First-principles data

Calculations on Ca2TiSnO6 in Pmm2, No. 25 with DFT (PBEsol) (remark: doubtful) yield a hole mass (harmonic mean over directions) of 1.639 m_e.
Calculations on β-BiI with PBE+D3(BJ) (remark: doubtful) yield a hole mass (harmonic mean over directions) of 0.629 m_e.